First-principles data

We ran MS1 on Nb-site Ge in NbLaNaKO$_5$ in P4/nmm (1 in 4) and found that its cell spin magnetic moment is 1 μ_B and its highest spin moment of any atom is 0.207 μ_B.